scalar-relativistic r²SCAN gives a system of two uncharged Ge atoms in free space (lowest potential curve found, separated-atom asymptote set to zero) (remark: not checked against measurements) an interaction energy at a separation of 2 Å of -2.312 eV.
scalar-relativistic Hartree-Fock gives a neutral Co atom interacting with a neutral Cd atom in vacuum (lowest potential curve found, separated-atom asymptote set to zero) (remark: not checked against measurements) an interaction energy at a separation of 1.3 Å of 45.55 eV, an interaction energy at a separation of 1.4 Å of 31.10 eV, an interaction energy at a separation of 1.5 Å of 21.30 eV, an interaction energy at a separation of 1.6 Å of 14.80 eV, an interaction energy at a separation of 1.8 Å of 7.628 eV and an interaction energy at a separation of 2 Å of 4.197 eV.
scalar-relativistic r²SCAN gives a neutral Y atom interacting with a neutral La atom in vacuum (lowest potential curve found, separated-atom asymptote set to zero) (remark: not checked against measurements) an interaction energy at a separation of 0.8 Å of 621.7 eV, an interaction energy at a separation of 0.9 Å of 398.8 eV and an interaction energy at a separation of 1 Å of 265.0 eV.
scalar-relativistic Hartree-Fock predicts that a neutral H atom interacting with a neutral Xe atom in vacuum (lowest potential curve found, separated-atom asymptote set to zero) (remark: not checked against measurements) has an interaction energy at a separation of 0.6 Å of 87.09 eV, an interaction energy at a separation of 0.7 Å of 55.86 eV, an interaction energy at a separation of 0.8 Å of 36.30 eV, an interaction energy at a separation of 0.9 Å of 23.91 eV, an interaction energy at a separation of 1 Å of 16.11 eV and an interaction energy at a separation of 1.1 Å of 11.27 eV.